DFT results

reaction I2* → 2 I* on Ru/Si-terminated CsCl-type RuSi(110) by r2SCAN+rVV10//rev-vdW-DF2 (remark: the same calculation in rev-vdW-DF2 missed its lab check; no saddle, as the path falls straight to the products; a reactant or product has no intact minimum) -> E_max(proposed path) − E(gas-phase reactant) -1.26 eV